{"formula": "Bi2STeI2", "case": "neutral V_Bi (next to 3 I, 2 S and 1 Te) in a sheet, 36 atoms/cell", "xc": "BLYP", "total magnetization of the cell [μB]": 1, "maximum local spin moment [μB]": 0.291}
{"formula": "NbCoGe(11-20) surface", "sg": "P63mc", "case": "film 8.0 angstroms in thickness", "xc": "MACE-MPA-0 (machine-learned potential)", "E_surf [J m-2]": 2.18}
{"formula": "pyrochlore In2Ge2O7", "case": "W_Ge, site fraction 1/8", "xc": "DFT-r2SCAN", "lattice parameter a [Å]": 9.818, "mean dopant-site bond length (CN = 6) [Å]": 1.958, "per-atom volume change ΔV/V_0 [%]": 2.492}
{"formula": "CuGeP2", "sg": "I-42d", "xc": "PET-OMAD-S (machine-learned potential)", "bulk modulus B [GPa]": 91}
{"formula": "HfNi8", "sg": "I4/mmm", "xc": "DFT-PBEsol", "bulk modulus B [GPa]": 214}
{"formula": "Sc5Co4Sn", "sg": "P4/mmm", "case": "(110) surface, 6.5 Å film", "xc": "DFT-PBEsol", "remark": "doubtful", "spin polarisation of the electronic states near the Fermi level [%]": -23.16, "maximum local spin moment [μB]": 0.414}
{"formula": "SnPtSe4", "sg": "C2/m", "case": "S_Se (next to 2 Pt and 1 Sn), site fraction 1/24", "xc": "r²SCAN+D3(BJ)", "remark": "doubtful: the reference from which the result counts may be unsound", "energy of substitution [eV]": -0.09}
{"formula": "Pd12Au3Sb", "sg": "P4/mmm", "case": "neutral V_Pd (site 4 of 5), 32-atom supercell, referenced to the pure elements", "xc": "SevenNet-l3i5 (machine-learned potential)", "E_form [eV]": 0.98}
{"formula": "KNaEuNbO5", "sg": "P4/nmm", "case": "(100) surface, 8.5 Å film", "xc": "DFT-HSE06", "ionization potential [eV]": 5.19}
{"formula": "β-ZnP2", "sg": "P21/c", "measured": "band gap = 1.6 eV (black modification (type 2), single crystal, 2 K, from D exciton series, E perpendicular to c)", "xc": "revPBE0", "calculated max. energy gap near E_F [eV]": 2.150, "calculated E_LUMO − E_HOMO [eV]": 2.150}
{"formula": "Cs2Sr2AsBi", "sg": "P4mm", "xc": "DFT-HSE06", "calculated max. energy gap near E_F [eV]": 1.474, "calculated E_LUMO − E_HOMO [eV]": 1.474}
{"formula": "W3Si5C8", "sg": "Pm", "case": "P_C (site 7 of 8), site fraction 1/16", "xc": "DFT-PBEsol", "density of states within about 0.4 eV of the Fermi energy [states/eV per atom]": 0.357}
{"formula": "HfZrTi6Ge4", "sg": "Amm2", "xc": "DFT-r2SCAN", "bulk modulus B [GPa]": 134}
{"formula": "Hf2Co12P7", "sg": "P-6", "case": "neutral V_Co (site 4 of 4), 42 atoms/cell", "xc": "DFT-r2SCAN", "mean outward relaxation of the nearest neighbours around the defect [Å]": -0.011, "max. displacement of host atoms [Å]": 0.145}
{"formula": "La2Rh4GaAs3", "sg": "C222", "case": "Pd substituting for Rh (site 2 of 3), 1 in 12", "xc": "r²SCAN+SOC", "density of states within about 0.4 eV of the Fermi energy [states/eV per atom]": 0.611}
{"formula": "Ba3LaO4", "sg": "Pmn21", "xc": "DFT-r2SCAN", "mean atomic volume [Å3/atom]": 23.8}